Computed values

formula & symmetry & system & experiment & functional & remark & result \\
\hline
Al$_{6}$PAs$_{5}$ & #156 & - & - & GGA-PBEsol & - & static permittivity 11.4 \\
TiSSe & #156 & - & - & DFT-LDA & - & lowest optical phonon at the zone centre (negative if imaginary) 143.0 cm⁻¹ \\
HfSeTe & - & sheet & - & GGA-PBEsol & without LO-TO splitting & top optical phonon 211 cm-1 \\
TiSiO$_{4}$ & #216 & - & - & HSE06 hybrid DFT & - & calculated band gap 5.81 eV \\
C15 ScAl2 & Fd-3m & - & - & GGA-PBE & - & lowest optical phonon at the zone centre (negative if imaginary) 159.2 cm⁻¹ \\
CuFeSe2 & P-42m & +1.5% biaxial strain in the (001) plane & - & SevenNet-0 (machine-learned potential) & - & energy relative to the unstrained cell 0.970 meV/atom; mean in-plane stress, positive in tension 0.492 GPa \\
β-NaFeO2-type MgSiN$_{2}$ & - & - & - & GGA-PBE & - & lowest optical phonon at the zone centre (negative if imaginary) 214.0 cm⁻¹; mean electronic relative permittivity 4.351; long-wavelength refractive index (mean over directions) 2.086 \\
Ag$_{2}$CuSn & #156 & - & - & MACE-MPA-0 (machine-learned potential) & - & bulk modulus 68 GPa \\
InAlAs2 & R3m & at 8 GPa & - & DFT-LDA & - & volume 22.4 Å³/atom \\
InSn & #221 & - & - & SevenNet-0 (machine-learned potential) & - & energy of formation 0.02 eV/atom \\
IrCo3Si4 & Pm & - & - & GGA-PBEsol & - & density of states within about 0.2 eV of the Fermi level 0.429 states/eV per atom; spin polarisation near the Fermi level -18.43 %; largest spin moment on one atom 0.268 μB \\
PbZrO2Se & P4/mmm & - & - & GGA-PBE & doubtful: it includes the strain energy of another functional's geometry & energy of formation -1.86 eV/atom \\
Pb$_{2}$ZrTiO$_{6}$ & #123 & - & - & GGA-PBE & doubtful & mean electron mass 0.79 m_e \\
Pb$_{2}$ZnI$_{6}$ & #156 & - & - & HSE06@PBE & - & calculated band gap 2.09 eV \\
PtCuAl3 & P3m1 & +1% biaxial strain in the (0001) plane & - & PET-OMAD-S (machine-learned potential) & - & volume 15.5 Å³/atom \\
Cd$_{3}$Hg$_{3}$Zn$_{2}$Se$_{8}$ & #35 & +2.4% biaxial strain in the (001) plane & - & GGA-PBE & doubtful: so small a gap may close between the k-points & calculated band gap 0.03 eV \\
Mn$_{4}$Se$_{3}$Te & #25 & -2.4% uniaxial strain along [100] & - & MACE-MPA-0 (machine-learned potential) & - & volume 20.8 Å³/atom \\
Li$_{7}$TaO$_{6}$ & #146 & - & - & GGA-PBEsol & - & bulk modulus 99 GPa \\
Mg$_{2}$ZnO$_{3}$ & #139 & +1.6% uniaxial strain along [100] & - & GW (G0W0 from PBE) & - & calculated band gap 4.31 eV \\
Mg$_{2}$AsCl & #160 & - & - & PET-MAD-S 1.6 (machine-learned potential) & - & volume 26.4 Å³/atom \\
Au2Ni3Sn2 & Cm & - & - & GGA-PBE & - & shortest distance from Ni to its first shell of neighbours 2.454 Å; longest distance from Ni to its first shell of neighbours 2.811 Å \\
NiFe & R-3m & - & - & GGA-PBE & doubtful: it includes the strain energy of another functional's geometry & energy of formation 0.03 eV/atom \\
TaNbAl$_{6}$ & #123 & -0.5% biaxial strain in the (001) plane & - & WC & - & density of states within about 0.2 eV of the Fermi level 0.129 states/eV per atom \\
InGaNAs & Pmm2 & - & - & PET-OMat-S (machine-learned potential) & without LO-TO splitting & top optical phonon 423 cm-1 \\
InGa2N3 & Cm & - & - & GFN1-xTB (tight binding) & - & volume 14.2 Å³/atom \\
YLuTa$_{2}$O$_{8}$ & #5 & +2.4% biaxial strain in the (001) plane & - & r2SCAN meta-GGA & - & hole mass (harmonic mean over directions) 1.845 m_e; energy relative to the unstrained cell 9.336 meV/atom; mean in-plane stress, positive in tension 5.071 GPa \\
Sc2InGaO6 & R3 & - & - & GGA-PBEsol & - & lattice constant a 5.301 Å; lattice constant c 14.00 Å; density 5.418 g/cm³; mean distance to the nearest neighbour 2.018 Å \\
cubic Cs$_{2}$AgBiBr$_{6}$ & - & - & bulk modulus = 27.3 GPa & PET-OMat-S (machine-learned potential) & - & bulk modulus 21 GPa \\
rock-salt ScN & - & +2.4% uniaxial strain along [110], other dimensions held & - & GGA-PBE & - & density of states within about 0.2 eV of the Fermi level 0.019 states/eV per atom; energy relative to the unstrained cell 8.199 meV/atom; uniaxial stress, positive in tension 9.283 GPa \\
zinc blende ZnS & #216 & +2% biaxial strain in the (001) plane, other dimensions held & - & Stillinger-Weber (force field) & - & energy relative to the unstrained cell 7.500 meV/atom; mean in-plane stress, positive in tension 2.910 GPa \\
TiSiC2 & P63mc & - & - & GGA-PBE & doubtful & hole mass (harmonic mean over directions) 1.598 m_e \\
SrCaRu$_{2}$O$_{6}$ & #123 & at 8 GPa & - & DFT-LDA & doubtful & density of states within about 0.2 eV of the Fermi level 0.865 states/eV per atom; largest spin moment on one atom 0.412 μB \\